Calculated properties

Compound	Space group	System	Theory	Result
tetragonal AgAuZr2	P4/mmm	(1 1 0) slab, thickness t = 8.6 Å	r2SCAN	mean distance to the nearest neighbour 2.895 Å; distance between the film's outermost nuclei 6.494 Å; shortest distance between two atoms 2.867 Å
hexagonal MoTaSi	P-62m	(10-10) slab, thickness t = 6.0 Å	r2SCAN	mean distance to the nearest neighbour 2.555 Å; distance between the film's outermost nuclei 4.342 Å; shortest distance between two atoms 2.409 Å
ceria (CeO2)	Fm-3m	(1 1 1) slab, thickness t = 12.5 Å	HSE06	mean distance to the nearest neighbour 2.306 Å; distance between the film's outermost nuclei 10.80 Å; shortest distance between two atoms 2.290 Å
orthorhombic Al2SrBa	Cmcm	(1 0 0) slab, thickness t = 9.0 Å	PBEsol	mean distance to the nearest neighbour 2.983 Å; distance between the film's outermost nuclei 7.053 Å; shortest distance between two atoms 2.534 Å
tetragonal HfSc2P2	P4/mbm	(1 0 1) slab, thickness t = 12.7 Å	r2SCAN	mean distance to the nearest neighbour 2.606 Å; distance between the film's outermost nuclei 12.26 Å; shortest distance between two atoms 2.497 Å
tetragonal In5Pt	I4/mcm	(1 1 0) slab, thickness t = 3.5 Å	r2SCAN	mean distance to the nearest neighbour 2.781 Å; distance between the film's outermost nuclei 1.998 Å; shortest distance between two atoms 2.747 Å
tetragonal AlZn4Ti5	P4/mmm	(1 1 0) slab, thickness t = 5.9 Å	PBEsol	mean distance to the nearest neighbour 2.709 Å; distance between the film's outermost nuclei 4.077 Å; shortest distance between two atoms 2.688 Å
tetragonal Pd4As	P-42_1c	(1 0 1) slab, thickness t = 7.6 Å	r2SCAN	mean distance to the nearest neighbour 2.395 Å; distance between the film's outermost nuclei 7.752 Å; shortest distance between two atoms 2.317 Å
SrNi4P2	-	(001) film, about 9 Å thick (on the ordered crystal's own axes), with Ba for the outermost Sr	PBEsol	mean distance to the nearest neighbour 2.331 Å; height between the outermost atoms 8.575 Å; distance from a replaced site to the nearest atom of the rest of the film 2.997 Å
monoclinic Zr4BTe4	C2/m	(0 1 0) slab, thickness t = 7.5 Å	PBEsol	mean distance to the nearest neighbour 2.527 Å; distance between the film's outermost nuclei 6.341 Å; shortest distance between two atoms 2.278 Å
monoclinic SnZrS4	Cm	atomically thin sheet, thickness 1 layer	HSE06+D3	mean distance to the nearest neighbour 2.547 Å; height between the outermost atoms 2.913 Å; lattice constant a 3.644 Å; lattice constant b 6.396 Å
Mg2Pb2SnS5	R3m	(11-20) surface, 3.9 Å film	HSE06	mean distance to the nearest neighbour 2.523 Å; distance between the film's outermost nuclei 2.261 Å; shortest distance between two atoms 2.450 Å
α-quartz GeO2	P3_121	(10-11) slab, thickness t = 10.3 Å	HSE06	mean distance to the nearest neighbour 1.702 Å; distance between the film's outermost nuclei 8.955 Å; shortest distance between two atoms 1.630 Å
tetragonal Al4CuRh5	P4/mmm	(1 1 0) slab, thickness t = 4.2 Å	r2SCAN	mean distance to the nearest neighbour 2.502 Å; distance between the film's outermost nuclei 2.353 Å; shortest distance between two atoms 2.461 Å
rhombohedral Cu3Pt	R-3m	(11-20) slab, thickness t = 4.0 Å	r2SCAN	mean distance to the nearest neighbour 2.473 Å; distance between the film's outermost nuclei 2.659 Å; shortest distance between two atoms 2.352 Å
tetragonal Mo4VTa5	P4/mmm	(1 1 0) slab, thickness t = 9.0 Å	r2SCAN	mean distance to the nearest neighbour 2.686 Å; distance between the film's outermost nuclei 6.808 Å; shortest distance between two atoms 2.589 Å